First-principles data

r²SCAN gives the complex formed by a Si vacancy and H at an interstitial site in low quartz (silicon dioxide) (M_tot = 1 μ_B at q = 0, M_tot = 0 μ_B at q = -1, metastable state at q = -1) (remark: such values missed their lab check) an E(q = 0, R_eq of q = -1) − E(q = 0, R_eq of q = 0) of 1.95 eV, a Huang–Rhys factor in charge state 0, starting from the geometry of charge state -1 of 50, an effective phonon energy ħΩ in charge state 0, along the 0/-1 configuration coordinate of 35 meV, an E(q = -1, R_eq of q = 0) − E(q = -1, R_eq of q = -1) of 2.15 eV, a Huang–Rhys factor in charge state -1, starting from the geometry of charge state 0 of 34 and an effective phonon energy ħΩ in charge state -1, along the 0/-1 configuration coordinate of 58 meV.